{"formula": "InGaZnO4 in the amorphous phase", "case": "O atom (bonded to 1 In, 2 Ga and 1 Zn; 3.68 Å from the defect) at interstitial H (charge -1; as a hydroxyl; nearest metals Zn at 2.4 Å, Zn at 2.5 Å, Ga at 2.5 Å, Ga at 2.5 Å and In at 2.8 Å)", "xc": "LAK on r2SCAN geometries", "remark": "such values missed their lab check; a learned potential made the glass; metals trap two of the electrons, and in HSE06 such forms are almost never as stable as charge +1; the sign means little, as η is near 1", "¹⁷O quadrupolar coupling constant C_Q [MHz]": -2.53}
{"formula": "amorphous oxide with a metal composition of In:Ga:Zn = 4:2:3", "case": "O atom (bonded to 3 In and 1 Zn at 1.96 to 2.41 Å), quenched sample no. 6, free of defects", "xc": "DFT-r2SCAN", "remark": "such values missed their lab check; a learned potential made the glass", "¹⁷O quadrupolar coupling constant C_Q [MHz]": 2.62, "electric-field-gradient (EFG) asymmetry η": 0.36}